formula & space group & functional & separation of the two highest valence bands in the VBM spin channel [eV] \\
\hline
Rb4FeSbCl12 & P4/mmm, no. 123 & r2SCAN+U+rVV10 & 0.08 \\
LaCrO4 (lanthanum chromium oxide) & I4_1/amd, no. 141 & r2SCAN+U & 2.23 \\
Pu2Br2F3 & C2/m, no. 12 & DFT (r2SCAN) & 0.00 \\
SrGaMoO5 (strontium gallium molybdenum oxide) & C2/c, no. 15 & r2SCAN+U & 0.00 \\